{"compound": "In3GaNAs3(010) surface", "space_group": "Cm", "system": "10.1 Å thick film", "method": "GGA-PBEsol", "theoretical direct band gap [eV]": 0.502}
{"compound": "HfNb2MoC4", "space_group": "C2/m", "system": "(010) surface, 6.3 Å film", "method": "r²SCAN", "density of states N(E) averaged over approximately EF ± 0.2 eV [states/eV per atom]": 0.397}